amorphous InGaZnO4, O atom (bonded to 1 In, 2 Ga and 1 Zn at 1.88 to 2.19 Å), defect-free, quenched sample 6 by DFT-r2SCAN (remark: such values missed their lab check; a learned potential made the glass) -> electric quadrupole coupling constant C_Q of the O-17 nucleus -2.27 MHz, quadrupolar asymmetry 0.75